Simulation summary

With PBEsol, we obtain for the neutral Zr vacancy (V_Zr) (15-fold site) in Zr6P2O (C2/m) (27-atom cell, from the pure elements) a formation energy of 3.1 eV.